Computed values

[DFT-PBEsol] aluminium (space group Fm-3m, no. 225), As randomly substituted for Al, c = 12.0/100 per lattice site: minimum interatomic distance r_min for As-As pairs = 3.04 Å, shortest As–Al distance = 2.57 Å, minimum interatomic distance r_min for Al-Al pairs = 2.72 Å